With DFT (r2SCAN), we obtain for H at an interstitial site in orthorhombic perovskite PbZrO3 [Pbam] (remark: this charge state isn't settled) a distance from the H atom to its nearest neighbour, Pb (charge -3) of 2.04 Å.